DFT results

* rock-salt MgO supercell with 2 of its 16 Mg atoms replaced by Be, one SQS realization, (111) film biaxially strained by +2%, symmetry P1: r2SCAN+rVV10 (remark: not checked against measurements) average bond length dav of Be 1.618 angstrom, shortest Be bond length 1.585 angstrom, effective coordination number (ECoN) of Be 3, largest Be displacement magnitude u_max from ideal positions 0.86 angstrom, average bond length dav of Mg 2.104 angstrom, shortest Mg bond length 1.996 angstrom
* 180° domain wall on the (11-20) plane in wurtzite BeO, armchair inversion domain wall, biaxial strain of -2% normal to the polar axis: r2SCAN+rVV10 mean Be bond length in the bulk-like region of a domain 1.624 angstrom, ⟨d(Be)⟩ at the DW 1.616 angstrom, mean Be bond length at the transition state for domain-wall motion 1.613 angstrom